Calculated properties

Al(N(CH3)2)Cp adsorbed on Al-terminated NiAl(100) | rev-vdW-DF2 (remark: an adsorbate's ring lies on the surface, and has nearly left its metal) | nearest-neighbour distance from adsorbate Al to surface Al: 2.55 angstrom | shortest adsorbate-to-substrate N–Al bond distance: 2.01 angstrom | shortest adsorbate-to-substrate C–Al bond distance: 2.02 angstrom | adsorbate Al–N bond length: 1.97 angstrom | adsorbate C–N bond length: 1.48 angstrom | longest intra-adsorbate C-C bond length: 1.57 angstrom